First-principles data

quadruple perovskite YMn3Al4O12, lead incorporated on the manganese sublattice (Pb_Mn), 1 in 6 by DFT-r2SCAN (remark: not the ground state) -> average distance from the dopant site to its 4 nearest neighbors 2.218 Å, per-atom volume change ΔV/V_0 3.163 %
LaYCN2O2 [P3m1], neutral vacancy on the oxygen sublattice (V_O) (next to 1 La and 3 Y), 28-atom cell by revM06 -> theoretical largest energy gap near the Fermi level 3.891 eV, theoretical electronic gap between occupied and empty levels 2.301 eV
Mg2Cd5STe6 [Cm], neutral vacancy on the tellurium sublattice (V_Te) (site 1 of 6), 28-atom cell, from the pure elements by SG4 (remark: doubtful: it includes the strain energy of another functional's geometry) -> E_form 2.68 eV
LaFAt2 [R3m], freestanding sheet, 2 layers by rVV10 (remark: doubtful: the result may have an error that comes from the set-up or the analysis) -> ionization potential (IP) 5.79 eV